compound & space group & theory & density ρ [g/cm³] & mean nearest-neighbor separation [angstrom] & unit cell dimension a [angstrom] & c lattice constant [angstrom] & average of the 6 shortest interatomic distances from the V site [angstrom] \\
\hline
VTiNbN$_3$ & I4mm, No. 107 & r²SCAN & 6.644 & 2.064 & 3.013 & 12.87 & 2.146 \\